{"formula": "HfO2 in the tetragonal P42/nmc phase", "case": "on a (111) polar-phase template at -3% epitaxial strain, each phase in its own minimum-energy orientation", "xc": "LDA", "remark": "the same calculation in r2SCAN+rVV10 missed its lab check; the tetragonal cell is distorted, and is tetragonal only on average", "energy above the polar Pca2_1 film [meV per formula unit]": -5.9}